Calculated properties

Q: What does SevenNet-l3i5 (machine-learned potential) give for tetragonal MnCoPd$_{3}$Fe$_{3}$ intermetallic [P$\bar{4}$m2, tetragonal]?
A: The volume is 13.3 Å³/atom.

Task: estimate the PBEsol result for rhombohedral Pb$_{2}$STe [R$\bar{3}$m, rhombohedral].
Answer: volume 29.3 Å³/atom